Computed values

InGaZnO₄ (amorphous, surface OH: 6.9 nm⁻²), band of the Ga-O stretch of OH bonded to Ga (one mode per cell) at the reacting site before the step O-H* + O-SiH2(NHtBu)* → (O)2SiH2* + tBuNH2 (earlier: SiH2(NHtBu)2 binds at O-H and loses NHtBu as tBuNH2), 1.2 nm² cell by PBEsol (remark: not checked against measurements; one small patch, and a learned potential made the glass) -> IR intensity per cell with the field normal to the surface 11 km/mol
amorphous In-Ga oxide (In:Ga = 3:1), In atom (bonded to 5 O; 3.51 Å from the defect) at an O vacancy holding one H (charge +1; as H on metal; the missing O was bonded to 3 In and 1 Ga; nearest metals Ga at 1.8 Å, In at 2.2 Å, In at 2.3 Å, In at 2.8 Å and Ga at 3.4 Å) by r2SCAN (remark: not checked against measurements; a learned potential made the glass; without the cell's charged background, about 0.2 eV higher per unit of positive charge; with the core hole its sign may differ) -> In 1s binding energy shift in the initial-state approximation, relative to the In mean in the pristine film 0.06 eV, initial-state contribution to the In 1s binding energy shift, referenced to the same atom with no defect present 0.08 eV